Simulation summary

DFT (r2SCAN) gives one impact of a neutral 25 eV Ar atom on Si(100)-(2×1), with one Cl on each dimer atom, after 6.8 exchanges per nm² of Cl for F (incident along the normal, aimed at a point 0.1 Å from the highest Si atom, on a line that passes 0.59 Å from F 1.5 Å above the top and 0.10 Å from Si at the top, slab at 0 K, at the moment of the greatest force on the projectile) (remark: not checked against measurements; one trajectory, not a mean) a potential energy (relative to the slab at rest and the projectile far away) of 8.44 eV.
DFT (r2SCAN) gives one impact of a neutral 50 eV Ar atom on hydroxylated monoclinic HfO2(001), with 7.6 bridging OH per nm², after adding 7.6 HF per nm² (incident along the normal, aimed at a point 0.1 Å from the highest Hf atom, on a line that passes 0.70 Å from F at the top and 1.99 Å from H at the top, slab at 0 K, at the moment of the greatest force on the projectile) (remark: not checked against measurements; one trajectory, not a mean) a potential energy (relative to the slab at rest and the projectile far away) of 13.93 eV.